Crystal & Space group & System & Theory & Remark & Result \\
\hline
monoclinic ordered Ba0.5Sr0.5TiO3 & Cm & -1% uniaxial strain along [010] & DFT (PBEsol) & - & energy difference ΔE with respect to the unstrained lattice 0.934 meV/atom; uniaxial normal stress (compression negative) -2.384 GPa \\
α-Si3N4 & - & +0.5% biaxial strain in the (0001) plane & DFT (PBE) & - & energy difference ΔE with respect to the unstrained lattice 0.764 meV/atom; half-trace of the in-plane stress tensor (compression negative) 2.356 GPa \\
CdHgSTe & Pmm2 & +0.5% biaxial strain in the (001) plane & DFT (PBE) & - & energy difference ΔE with respect to the unstrained lattice 0.160 meV/atom; half-trace of the in-plane stress tensor (compression negative) 0.198 GPa \\
rhombohedral K5CuSb2 & R-3m & -2.4% biaxial strain in the (0001) plane & DFT (PBEsol) & - & energy difference ΔE with respect to the unstrained lattice 6.024 meV/atom; half-trace of the in-plane stress tensor (compression negative) -1.212 GPa \\
orthorhombic CoAuSi2 & Pmn21 & -2.4% uniaxial strain along [100] & SevenNet-0 (machine-learned potential) & doubtful: it relaxed to a cell whose proportions differ from the given one's by over 8% & energy difference ΔE with respect to the unstrained lattice 1.319 meV/atom; uniaxial normal stress (compression negative) -1.295 GPa \\
monoclinic ordered In0.5Al0.5N & Cm & +2.4% biaxial strain in the (100) plane, other dimensions held & DFT (r2SCAN) & - & energy difference ΔE with respect to the unstrained lattice 17.73 meV/atom; half-trace of the in-plane stress tensor (compression negative) 8.979 GPa \\
hcp Al & P63/mmc & -1.6% biaxial strain in the (0001) plane & MEAM (force field) & - & energy difference ΔE with respect to the unstrained lattice 4.257 meV/atom; half-trace of the in-plane stress tensor (compression negative) -2.659 GPa \\
rhombohedral MnS & R-3m & -1.6% biaxial strain in the (0001) plane & SevenNet-0 (machine-learned potential) & - & energy difference ΔE with respect to the unstrained lattice 3.043 meV/atom; half-trace of the in-plane stress tensor (compression negative) -1.841 GPa \\
TiO2(B) & C2/m & -3% uniaxial strain along [010] & PET-OMat-S (machine-learned potential) & - & energy difference ΔE with respect to the unstrained lattice 7.992 meV/atom; uniaxial normal stress (compression negative) -6.854 GPa \\
orthorhombic MnCoPtNi & Pmmm & +3% biaxial strain in the (001) plane & PET-OMat-S (machine-learned potential) & - & energy difference ΔE with respect to the unstrained lattice 14.69 meV/atom; half-trace of the in-plane stress tensor (compression negative) 5.884 GPa \\
tetragonal YSc2InN4 & I-4m2 & -1% uniaxial strain along [110] & DFT (LDA) & - & energy difference ΔE with respect to the unstrained lattice 1.252 meV/atom; uniaxial normal stress (compression negative) -3.348 GPa \\
cubic BaSrZrSnO6 & F-43m & -1.5% uniaxial strain along [001] & rigid-ion Morse (force field) & - & energy difference ΔE with respect to the unstrained lattice 2.950 meV/atom; uniaxial normal stress (compression negative) -4.552 GPa \\
L21 TiCo2Mn & - & +2.4% shear strain between [110] and [001] & PET-OMat-S (machine-learned potential) & - & energy difference ΔE with respect to the unstrained lattice 2.323 meV/atom; σ_shear 2.493 GPa \\
rutile-type ZrO2 & - & -1.2% biaxial strain in the (100) plane & rigid-ion Morse (force field) & - & energy difference ΔE with respect to the unstrained lattice 3.694 meV/atom; half-trace of the in-plane stress tensor (compression negative) -3.866 GPa \\
zincblende ZnS & - & +1% biaxial strain in the (111) plane & DFT (LDA) & - & energy difference ΔE with respect to the unstrained lattice 1.881 meV/atom; half-trace of the in-plane stress tensor (compression negative) 1.610 GPa \\
orthorhombic ordered In0.75Ga0.25Te0.75Se0.25 & Immm & +2.4% uniaxial strain along [100] & DFT (r2SCAN) & doubtful & energy difference ΔE with respect to the unstrained lattice 3.862 meV/atom \\
L10 CuNi & - & +3% uniaxial strain along [100] & DFT (PBEsol) & - & energy difference ΔE with respect to the unstrained lattice 5.084 meV/atom; uniaxial normal stress (compression negative) 4.350 GPa \\
tetragonal SiS2 & I-42d & +1.6% biaxial strain in the (001) plane, other dimensions held & PET-OMAD-S (machine-learned potential) & - & energy difference ΔE with respect to the unstrained lattice 1.680 meV/atom; half-trace of the in-plane stress tensor (compression negative) 0.812 GPa \\
monoclinic ordered ScTa0.5Nb0.5O4 & P2 & -2.25% uniaxial strain along [001], other dimensions held & DFT (PBE) & - & energy difference ΔE with respect to the unstrained lattice 5.566 meV/atom; uniaxial normal stress (compression negative) -6.785 GPa \\
orthorhombic Ti2W5 & Fmmm & +1% uniaxial strain along [100] & PET-OMAD-S (machine-learned potential) & - & energy difference ΔE with respect to the unstrained lattice 1.006 meV/atom; uniaxial normal stress (compression negative) 2.062 GPa \\
wurtzite ZnSe & P63mc & +2% biaxial strain in the (0001) plane & PET-OMAD-S+D3(BJ) (machine-learned potential) & - & energy difference ΔE with respect to the unstrained lattice 7.217 meV/atom; half-trace of the in-plane stress tensor (compression negative) 2.606 GPa \\
NbV3O8 & P2/m & +3.6% shear strain between [100] and [010] & MACE-MPA-0 (machine-learned potential) & - & energy difference ΔE with respect to the unstrained lattice 3.512 meV/atom; σ_shear 2.832 GPa \\
rhombohedral ordered PbSe0.2Te0.8 & R-3m & -4.5% uniaxial strain along [11-20], other dimensions held & GFN1-xTB (tight binding) & - & energy difference ΔE with respect to the unstrained lattice 32.41 meV/atom; uniaxial normal stress (compression negative) -7.905 GPa \\
Li2MnF6 & P42/mnm & -2.4% biaxial strain in the (001) plane & MACE-MPA-0 (machine-learned potential) & - & energy difference ΔE with respect to the unstrained lattice 4.456 meV/atom; half-trace of the in-plane stress tensor (compression negative) -2.903 GPa \\